{"compound": "C32H28CuN4O8", "space_group": "P-1, No. 2", "method": "r2SCAN+rVV10", "net magnetization [T]": 0.017}
{"compound": "NpSe4Br6", "space_group": "P-1", "method": "r2SCAN+rVV10", "net magnetization [T]": 0.099}